DFT results

surface reaction CH<sub>2</sub>C(O)CHC(O)O(ads) + O(ads) → CHC(O)CHC(O)O(ads) + OH(ads) on Rh(100)
functional: rev-vdW-DF2
remark: this method missed its lab check
reaction barrier referenced to the separately adsorbed reactants: 1.34 eV